| Formula | Space group | Theory | Result |
|---|---|---|---|
| Zn2BaGe2O7 | Cmcm | MACE-MPA-0 (machine-learned potential) | Hill shear modulus 25.34 GPa; Young's modulus E in the Hill approximation 68.84 GPa; maximum phonon frequency at Γ (simulation cell) 755.4 cm⁻¹; Voigt-Reuss-Hill Poisson ratio ν_VRH 0.358; polycrystalline longitudinal sound velocity 4.988 km/s; polycrystalline shear wave velocity 2.344 km/s |
| MgScCu4 | F-43m | PET-MAD-S 1.6 (machine-learned potential) | Hill shear modulus 44.04 GPa; Young's modulus E in the Hill approximation 113.9 GPa; second-order elastic constant C11 134.5 GPa; second-order elastic constant C12 70.75 GPa; second-order elastic constant C44 54.70 GPa; Voigt-Reuss-Hill Poisson ratio ν_VRH 0.294 |
| Sb2TeSe2 | C2/m | rev-vdW-DF2 | Hill shear modulus 21.87 GPa; Young's modulus E in the Hill approximation 54.45 GPa; maximum phonon frequency at Γ (simulation cell) 189.1 cm⁻¹; ΔE_mix vs. R-3m Sb2Te3 and R-3m Sb2Se3 -7.105 meV per atom; Voigt-Reuss-Hill Poisson ratio ν_VRH 0.245; polycrystalline longitudinal sound velocity 3.270 km/s |
| In8Si3GeO4 | C2 | SevenNet-l3i5 (machine-learned potential) | Hill shear modulus 9.79 GPa; Young's modulus E in the Hill approximation 27.05 GPa; maximum phonon frequency at Γ (simulation cell) 291.5 cm⁻¹; ΔE_mix vs. I-42d In2GeO and I-42d In2SiO -0.661 meV per atom; Voigt-Reuss-Hill Poisson ratio ν_VRH 0.382; polycrystalline longitudinal sound velocity 3.148 km/s |
| CuMoTi2 | P4/mmm | PET-MAD-S 1.6 (machine-learned potential) | Hill shear modulus 58.09 GPa; Young's modulus E in the Hill approximation 152.8 GPa; second-order elastic constant C11 219.2 GPa; second-order elastic constant C12 121.4 GPa; second-order elastic constant C13 85.54 GPa; second-order elastic constant C33 218.0 GPa |
| double perovskite Ba2NiMoO6 | Fm-3m | MACE-MPA-0 (machine-learned potential) | Hill shear modulus 62.10 GPa; Young's modulus E in the Hill approximation 158.2 GPa; second-order elastic constant C11 178.2 GPa; second-order elastic constant C12 85.92 GPa; second-order elastic constant C44 75.76 GPa; Voigt-Reuss-Hill Poisson ratio ν_VRH 0.274 |
| HgPtCs2Br6 | I4/mmm | DFT-PBEsol | Hill shear modulus 7.69 GPa; Young's modulus E in the Hill approximation 20.06 GPa; second-order elastic constant C11 24.97 GPa; second-order elastic constant C12 16.85 GPa; second-order elastic constant C13 5.98 GPa |
| Mg2SeBr2 | C2/m | PET-OMAD-S+D3(BJ) (machine-learned potential) | Hill shear modulus 19.63 GPa; Young's modulus E in the Hill approximation 49.36 GPa; Voigt-Reuss-Hill Poisson ratio ν_VRH 0.257 |
| TiHf3C4 | Cmce | PET-OMat-S (machine-learned potential) | Hill shear modulus 138.9 GPa; Young's modulus E in the Hill approximation 342.5 GPa; maximum phonon frequency at Γ (simulation cell) 679.4 cm⁻¹; ΔE_mix vs. P63/mmc TiC and P63/mmc HfC 29.34 meV per atom; Voigt-Reuss-Hill Poisson ratio ν_VRH 0.233; polycrystalline longitudinal sound velocity 6.208 km/s |
| Ru3NbTa | Cmcm | MACE-MPA-0 (machine-learned potential) | Hill shear modulus 51.64 GPa; Young's modulus E in the Hill approximation 143.2 GPa; maximum phonon frequency at Γ (simulation cell) 223.8 cm⁻¹; ΔE_mix vs. I4/mmm Ta2Ru3 and I4/mmm Nb2Ru3 -4.616 meV per atom; Voigt-Reuss-Hill Poisson ratio ν_VRH 0.386; polycrystalline longitudinal sound velocity 4.806 km/s |
| Ga4NiRu2La | R-3m | SevenNet-l3i5 (machine-learned potential) | Hill shear modulus 35.11 GPa; Young's modulus E in the Hill approximation 96.19 GPa; second-order elastic constant C11 190.3 GPa; second-order elastic constant C12 120.0 GPa; second-order elastic constant C13 86.65 GPa; second-order elastic constant C33 157.1 GPa |
| Ca2Zn3 | Immm | PET-MAD-S 1.6 (machine-learned potential) | Hill shear modulus 22.66 GPa; Young's modulus E in the Hill approximation 57.55 GPa; Voigt-Reuss-Hill Poisson ratio ν_VRH 0.270 |
| AuK2Rb2Br2Cl | P2/m | PET-OMAD-S (machine-learned potential) | Hill shear modulus 7.16 GPa; Young's modulus E in the Hill approximation 18.19 GPa; maximum phonon frequency at Γ (simulation cell) 123.5 cm⁻¹; ΔE_mix vs. P2/m Rb4AuBr2Cl and P2/m K4AuBr2Cl 4.519 meV per atom; Voigt-Reuss-Hill Poisson ratio ν_VRH 0.271; polycrystalline longitudinal sound velocity 2.508 km/s |
| Ta4W5 | I4/mmm | MACE-MPA-0 (machine-learned potential) | Hill shear modulus 107.8 GPa; Young's modulus E in the Hill approximation 290.1 GPa; second-order elastic constant C11 476.8 GPa; second-order elastic constant C12 230.8 GPa; second-order elastic constant C13 222.2 GPa; second-order elastic constant C33 505.9 GPa |
| Ag5Pt3 | P4/mmm | EAM (force field) | Hill shear modulus 39.80 GPa; Young's modulus E in the Hill approximation 108.2 GPa; second-order elastic constant C11 222.5 GPa; second-order elastic constant C12 88.43 GPa; second-order elastic constant C13 106.3 GPa; second-order elastic constant C33 135.2 GPa |
| AuAgBa4O4F2 | C2/m | DFT-HSE06 | Hill shear modulus 12.73 GPa; Young's modulus E in the Hill approximation 35.06 GPa; ΔE_mix vs. R-3m Ba2AuO2F and R-3m Ba2AgO2F -0.277 meV per atom; Voigt-Reuss-Hill Poisson ratio ν_VRH 0.377; polycrystalline longitudinal sound velocity 3.334 km/s; polycrystalline shear wave velocity 1.481 km/s |
| Li2BeGeSe4 | I-4 | DFT-r2SCAN | Hill shear modulus 21.05 GPa; Young's modulus E in the Hill approximation 54.19 GPa; second-order elastic constant C11 65.27 GPa; second-order elastic constant C12 23.88 GPa; second-order elastic constant C13 36.98 GPa; second-order elastic constant C33 55.81 GPa |
| CdHgZnSe3 | Cm | DFT-PBEsol | Hill shear modulus 18.26 GPa; Young's modulus E in the Hill approximation 49.37 GPa; Voigt-Reuss-Hill Poisson ratio ν_VRH 0.352; polycrystalline longitudinal sound velocity 3.508 km/s; polycrystalline shear wave velocity 1.678 km/s; θD^el 189.0 K |
| Rh7Al3 | C2/m | PET-MAD-S 1.6 (machine-learned potential) | Hill shear modulus 80.07 GPa; Young's modulus E in the Hill approximation 213.2 GPa; Voigt-Reuss-Hill Poisson ratio ν_VRH 0.331; polycrystalline longitudinal sound velocity 5.686 km/s; polycrystalline shear wave velocity 2.857 km/s; θD^el 400.0 K |
| Ag7Cu3 | Amm2 | PET-OMAD-S (machine-learned potential) | Hill shear modulus 33.86 GPa; Young's modulus E in the Hill approximation 93.04 GPa; Voigt-Reuss-Hill Poisson ratio ν_VRH 0.374; polycrystalline longitudinal sound velocity 4.016 km/s; polycrystalline shear wave velocity 1.803 km/s; θD^el 245.1 K |
| PtNiSr6 | P312 | DFT-HSE06 | Hill shear modulus 11.65 GPa; Young's modulus E in the Hill approximation 29.02 GPa; maximum phonon frequency at Γ (simulation cell) 132.1 cm⁻¹; ΔE_mix vs. P6322 Sr3Pt and P6322 Sr3Ni 0.343 meV per atom; Voigt-Reuss-Hill Poisson ratio ν_VRH 0.245; polycrystalline longitudinal sound velocity 3.000 km/s |
| NiFePd2Co6 | Amm2 | EAM (force field) | Hill shear modulus 52.55 GPa; Young's modulus E in the Hill approximation 143.1 GPa; maximum phonon frequency at Γ (simulation cell) 292.1 cm⁻¹; ΔE_mix vs. Cmcm Co3PdNi and Cmcm Co3PdFe -0.255 meV per atom; Voigt-Reuss-Hill Poisson ratio ν_VRH 0.362; polycrystalline longitudinal sound velocity 5.069 km/s |
| GaNi2Zr2Sb | I-42d | SevenNet-l3i5 (machine-learned potential) | Hill shear modulus 35.30 GPa; Young's modulus E in the Hill approximation 96.72 GPa; second-order elastic constant C11 194.1 GPa; second-order elastic constant C12 88.98 GPa; second-order elastic constant C13 89.50 GPa; second-order elastic constant C33 191.2 GPa |
| AlInZr2 | I-4m2 | PET-OMat-S (machine-learned potential) | Hill shear modulus 44.23 GPa; Young's modulus E in the Hill approximation 114.4 GPa; second-order elastic constant C11 143.8 GPa; second-order elastic constant C12 114.2 GPa; second-order elastic constant C13 37.62 GPa; second-order elastic constant C33 170.2 GPa |
| Hg2SnCs2Te4 | C2/m | DFT-PBEsol | Hill shear modulus 11.71 GPa; Young's modulus E in the Hill approximation 29.67 GPa; Voigt-Reuss-Hill Poisson ratio ν_VRH 0.266; polycrystalline longitudinal sound velocity 2.375 km/s; polycrystalline shear wave velocity 1.340 km/s |
| CuCo2VZr2 | C2/m | PET-OMat-S (machine-learned potential) | Hill shear modulus 65.01 GPa; Young's modulus E in the Hill approximation 170.1 GPa; maximum phonon frequency at Γ (simulation cell) 300.0 cm⁻¹; ΔE_mix vs. R-3m Zr2VCo3 and R-3m Zr2VCu3 8.178 meV per atom; Voigt-Reuss-Hill Poisson ratio ν_VRH 0.308; polycrystalline longitudinal sound velocity 5.482 km/s |
| In2Mg3Ca3 | P-62m | PET-OMat-S (machine-learned potential) | Hill shear modulus 18.20 GPa; Young's modulus E in the Hill approximation 45.56 GPa; second-order elastic constant C11 56.90 GPa; second-order elastic constant C12 18.53 GPa; second-order elastic constant C13 22.48 GPa; second-order elastic constant C33 38.15 GPa |
| BiZr8 | I4/mmm | SevenNet-l3i5 (machine-learned potential) | Hill shear modulus 14.47 GPa; Young's modulus E in the Hill approximation 40.93 GPa; second-order elastic constant C11 106.6 GPa; second-order elastic constant C12 86.76 GPa; second-order elastic constant C13 69.99 GPa; second-order elastic constant C33 78.24 GPa |
| Cs2Ca2AsSb | P4mm | DFT-r2SCAN | Hill shear modulus 10.24 GPa; Young's modulus E in the Hill approximation 26.17 GPa; second-order elastic constant C11 42.13 GPa; second-order elastic constant C12 6.28 GPa; second-order elastic constant C13 12.68 GPa; second-order elastic constant C33 29.78 GPa |
| MgIn2SnO6 | R3 | MACE-MPA-0 (machine-learned potential) | Hill shear modulus 68.64 GPa; Young's modulus E in the Hill approximation 177.7 GPa; second-order elastic constant C11 259.7 GPa; second-order elastic constant C12 119.1 GPa; second-order elastic constant C13 86.83 GPa; second-order elastic constant C33 206.9 GPa |
| Au2AsPO8 | P-4 | DFT-HSE06 | Hill shear modulus 41.97 GPa; Young's modulus E in the Hill approximation 101.5 GPa; ΔE_mix vs. I-4 AuAsO4 and I-4 AuPO4 7.295 meV per atom; Voigt-Reuss-Hill Poisson ratio ν_VRH 0.209; polycrystalline longitudinal sound velocity 4.177 km/s; polycrystalline shear wave velocity 2.534 km/s |
| Fe3VTa2 | P6_3/mmc | PET-OMat-S (machine-learned potential) | Hill shear modulus 77.31 GPa; Young's modulus E in the Hill approximation 203.7 GPa; second-order elastic constant C11 320.1 GPa; second-order elastic constant C12 138.7 GPa; second-order elastic constant C13 115.9 GPa; second-order elastic constant C33 298.2 GPa |